Computed values

| compound | space group | system | method | result |
|---|---|---|---|---|
| Ni2Al3 | P-3m1 | Re migration by the vacancy mechanism, on Ni's site, paired with a vacancy of Ni | DFT-r2SCAN | local magnetic moment on Re in the transition state 0 μ_B; relaxation volume ΔV_rel at the transition state 3.4 Å³; shortest Re–Al separation in the transition-state geometry 2.40 Å; shortest Re–Ni separation in the transition-state geometry 2.87 Å |
| Ti2AlN | P63/mmc | Re in an interstitial position | DFT-r2SCAN | Re magnetic moment 0 μ_B; relaxation volume ΔV_rel 13.1 Å³; shortest Re-Al interatomic distance 2.33 Å; shortest Re-Ti interatomic distance 2.59 Å |